{"formula": "SiH2I2 adsorbed on Si-terminated tetragonal MoSi2(112) precovered with 8.1 Cl per nm²", "case": "1.24 nm² cell", "xc": "RPBE//rev-vdW-DF2", "remark": "the same calculation in rev-vdW-DF2 missed its lab check on clean surfaces; the surface itself rearranges; the layer has a lower arrangement that the search missed; may include a further rebuilding of the surface", "adsorption energy (negative if bound) [eV]": 0.30, "change in adsorption energy from the clean surface (positive if weaker) [eV]": 0.13}
{"formula": "Al(N(CH3)2)3 adsorbed on Al/Ni-terminated NiAl(110) precovered with 2.4 dmap per nm²", "case": "1.64 nm² cell, dmap: 1-dimethylamino-2-propoxide", "xc": "RPBE//rev-vdW-DF2", "remark": "the same calculation in rev-vdW-DF2 missed its lab check on clean surfaces; the surface itself rearranges; the layer rearranges into a higher form than its reference, and a lower one may exist; the layer has a lower arrangement that the search missed", "adsorption energy (negative if bound) [eV]": 1.47, "change in adsorption energy from the clean surface (positive if weaker) [eV]": 2.22}